{"compound": "Au(111) with a terrace Br density of 0.9 per nm²", "system": "etch step *AuBr + *Br → AuBr2(g) (the Au is an adatom, and takes Br from the terrace), surface unit cell of 1.16 nm²", "method": "transition-state theory on r2SCAN+rVV10", "remark": "not checked against measurements; a higher saddle may lie on the way; the products lie above the transition state", "log10 of the barrier-crossing rate constant in s⁻¹ at 25 °C": 11.3, "log10 of the barrier-crossing rate constant in s⁻¹ at 250 °C": 11.7, "log10 of the barrier-crossing rate constant in s⁻¹ at 600 °C": 11.9}
{"compound": "otherwise clean Si(001)-(2×1) surface", "system": "reaction H* + H* → H2(g) (recombinative desorption) at facing atoms of two dimer rows (Si-H and Ge-H), surface cell area 2.36 nm²", "method": "transition-state theory on HSE06-D3(BJ)//r2SCAN+rVV10", "remark": "r2SCAN+rVV10 missed its lab check on barriers; a bare dimer is flat rather than buckled in some state; a spin crossing wasn't calculated; a state with two lone dangling bonds may have a lower, spin-polarized form", "log₁₀ of the first-order rate constant for barrier crossing at 400 °C, in s⁻¹": -2.8, "log₁₀ of the first-order rate constant for barrier crossing at 600 °C, in s⁻¹": 1.0, "log₁₀ of the first-order rate constant for barrier crossing at 800 °C, in s⁻¹": 3.3, "log₁₀ of the first-order rate constant for barrier crossing at 1000 °C, in s⁻¹": 5.0}
{"compound": "Si(100)-(2×1) passivated with one Cl per dimer atom (two per dimer)", "system": "etch step (*Ge)SiCl3 → *GeCl + SiCl2(g) (SiCl2 leaving; once the site has reacted with 2 Cl2; Ge in place of two of the site's Si neighbours), surface unit cell of 1.18 nm²", "method": "transition-state theory on RPBE//r2SCAN+rVV10", "remark": "r2SCAN+rVV10 missed its lab check on barriers; includes the strain of a crowded layer", "log10 of the barrier-crossing rate constant in s⁻¹ at 25 °C": -4.3, "log10 of the barrier-crossing rate constant in s⁻¹ at 250 °C": 3.2, "log10 of the barrier-crossing rate constant in s⁻¹ at 600 °C": 7.2}
{"compound": "HfF₄ (100) surface", "system": "ligand transfer F* + SiCl(CH3)3 → Cl* + SiF(CH3)3, which hands Cl to a top Hf atom (originally bonded to 6 F), surface unit cell of 1.52 nm²", "method": "transition-state theory on HSE06-D3(BJ)//r2SCAN+rVV10", "remark": "r2SCAN+rVV10 missed its lab check on barriers", "log10 of the rate constant (s⁻¹) from the adsorbed state at 150 °C": 0.7, "log10 of the rate constant (s⁻¹) from the adsorbed state at 250 °C": 2.9, "log10 of the rate constant (s⁻¹) from the adsorbed state at 350 °C": 4.5}